Computed values

With PBEsol on r2SCAN+rVV10 geometries, we obtain for perovskite BaTiO3 with 4 La for Ba and 4 Ga for Ti in 8 formula units (one quasi-random cell, stress-free, space group Cc, pseudocubic axes a ≤ b ≤ c) (remark: not checked against measurements) an average Born effective charge of O along the a axis of -2.85 e, a mean Born effective charge Z*bb of O of -2.85 e and an average Born effective charge of O along the c axis of -2.86 e.
With PBEsol on r2SCAN+rVV10 geometries, we obtain for rs-MgO (16-f.u. supercell, 8 Mg replaced with Be) (most favorable arrangement found, cell and ions relaxed, space group I41/a, referred to pseudo-cubic axes a ≤ b ≤ c) (remark: not checked against measurements; the rock-salt cell is probably only metastable; the rock-salt cell is far from its ideal form) an average Born effective charge of O along the a axis of -1.84 e, a mean Born effective charge Z*bb of O of -1.87 e and an average Born effective charge of O along the c axis of -1.87 e.
With PBEsol on r2SCAN+rVV10 geometries, we obtain for perovskite SrHfO₃ with 1 La and 1 K for Sr per 8 formula units (lowest in energy of the configurations tested, no applied stress, space group Pm, referred to pseudocubic axes a ≤ b ≤ c) (remark: not checked against measurements) an average Born effective charge of O along the a axis of -2.74 e, a mean Born effective charge Z*bb of O of -2.75 e and an average Born effective charge of O along the c axis of -2.75 e.
With PBEsol on r2SCAN+rVV10 geometries, we obtain for perovskite (SrTiO₃)_8 containing 1 Sr-site Ca and 1 Ti-site Hf (single stress-free SQS cell, P1, axes apc ≤ bpc ≤ cpc) (remark: not checked against measurements) an average Born effective charge of O along the a axis of -3.07 e, a mean Born effective charge Z*bb of O of -3.10 e and an average Born effective charge of O along the c axis of -3.02 e.
Calculations on a (001) superlattice of rock-salt MgO and ZnO (3 and 1 cation planes in turn, stress-free, space group P4/mmm, pseudocubic axes a ≤ b) with PBEsol on r2SCAN+rVV10 geometries (remark: not checked against measurements) yield an average Born effective charge of O along the a axis of -2.07 e, a mean Born effective charge Z*bb of O of -2.07 e and an average Born effective charge of O along the c axis of -2.06 e.